DFT results

[HSE06@PBE] ordered In0.5Al0.5As (Cm): calculated band gap = 1.29 eV
[RPBE] rock-salt InN, (0 0 1) surface plane, 7.1 Å slab: work function = 4.08 eV
[PBEsol] CdZnS2 (P3m1), neutral Zn vacancy (site 2 of 2), 32-atom cell (remark: doubtful: the moment doesn't fit the electron count, so bands are partly filled on this k-mesh): net spin moment of the cell = 1.377 μB, largest spin moment on one atom = 0.149 μB
[PBE0@PBE] HfZrS3Se (Pm), 2D sheet, 2-layer: electron affinity = 4.55 eV
[HSE06@PBE] BiOBr, 2D sheet: calculated widest gap near the Fermi level = 3.390 eV, calculated gap between filled and empty levels = 3.390 eV
[r²SCAN] Mo2Cr (I4/mmm), (1 1 0) surface plane, 8.7 Å slab (remark: doubtful): density of states within about 0.2 eV of the Fermi level = 0.964 states/eV per atom
[revTPSS] ScSbTe3, Pb substitutional on Sc in a sheet, 1 out of 4 (remark: doubtful): net spin moment of the cell = 0.333 μB, largest spin moment on one atom = 0.034 μB
[PBE] RuCuAl12 (Amm2), Zn substitutional on Al (next to 9 Al and 2 Ru), 1 out of 48 (remark: doubtful: it includes the strain energy of another functional's geometry): substitution energy = 0.17 eV